Simulation summary

Ba4Rh2AgAuN2 (I4/mmm) by mBEEF → mean atomic volume 25 Å^3/atom